Simulation summary

Task: estimate the hybrid DFT (HSE06) result for ordered Cd0.5Hg0.5S0.25Se0.25Te0.5 (Cmm2).
Answer: calculated lowest direct bandgap 0.583 eV

Task: estimate the DFT (r2SCAN) result for Cs2TaOBr5 (I4mm).
Answer: direction-averaged optical dielectric constant 3.055, polarization-averaged long-wavelength refractive index 1.748 and optical birefringence (extraordinary minus ordinary) -0.101

Task: estimate the AK13 result for Ca2ZnO3 (P21/m).
Answer: electron band mass 0.56 m0

Task: estimate the DFT (PBEsol) result for YScW10 (C2/m).
Answer: K_0 239 GPa

Task: estimate the HSEsol result for SrCuPb (I41md).
Answer: calculated E_gap 0.0 eV

Task: estimate the SOGGA result for CdZrZn2 (P4/mmm) (fixed MgZrZn2 cell).
Answer: calculated E_gap 0.0 eV

Q: What does rev-vdW-DF2 give for galena (PbS) (Fm-3m)?
A: The enthalpy of formation is -0.7 eV per atom.
In the lab, PbS (Fm-3m) shows a formation enthalpy of -100.4 kJ/mol (298 K).

Q: What does PBEsol+SOC give for BiSF (P63mc)?
A: The enthalpy of formation is -1.2 eV per atom.